| formula | symmetry | system | method | calculated direct gap E_g,dir [eV] |
|---|---|---|---|---|
| Br₂CaH₂O₂Pb(010) surface | #8 | thickness t = 7.8 Å | HSEsol | 4.341 |